Calculated properties

non-crystalline In-Zn oxide of metal composition In:Zn = 1:2, O atom (bonded to 2 In and 2 Zn; 3.97 Å from the defect) at interstitial H (charge +1; as a hydroxyl; nearest metals Zn at 2.3 Å, Zn at 2.4 Å, In at 2.4 Å, Zn at 2.4 Å and In at 2.8 Å) by DFT-r2SCAN (remark: not checked against measurements; a learned potential made the glass; without the cell's charged background, about 0.2 eV higher per unit of positive charge; with the core hole its sign may differ) → initial-state O 1s binding energy relative to the average for oxygen in the defect-free film -0.23 eV, initial-state O 1s core-level binding energy shift relative to the same atom in the defect-free structure 0.06 eV
amorphous phase of InGaZnO4 (3 K/ps quench), H atom (neighbours In at 1.75 Å (which has 5 O); nearest O at 2.41 and 2.73 Å) at an O vacancy holding one H (charge -1; as H on metal; the missing O was bonded to 2 In and 1 Ga; nearest metals Ga at 1.5 Å, In at 1.8 Å, In at 2.3 Å, Zn at 3.1 Å and Zn at 3.2 Å) by DFT-r2SCAN (remark: such values missed their lab check, which had only other elements; a learned potential made the glass; it may ionize in a larger cell; metals trap two of the electrons, and in HSE06 such forms are almost never as stable as charge +1) → ²H NMR quadrupolar coupling parameter C_Q 0.058 MHz, asymmetry parameter of the nuclear quadrupole interaction 0.06
electron-impact fragmentation of SnH3F gas into the cation SnH3⁺ and the atomic anion F⁻ by PBE0-D3(BJ)//ωB97X-D3(BJ) (remark: not checked against measurements) → reaction threshold energy from thermochemistry at 0 K 9.28 eV
Si(100)-(2×1) with the dangling bond of every dimer atom saturated by one H, Hf atom (in C3H9HfO3; bonded to 3 O, and to Si of the surface) of the adsorbed product of the step Si-H* + Hf(OMe)4 → Si-Hf(OMe)3* + MeOH, θ = 0.85 nm⁻² by r2SCAN on r2SCAN+rVV10 geometries (remark: the product may have lower forms; less sure, as electrons probably drifted into a level that the hole pulls down) → final-state Bader charge of Hf, including the core-hole charge 2.21 e, extra electrons in the adsorbate's Bader volumes with the core hole relative to the ground state (overestimate of charge transfer) 0.58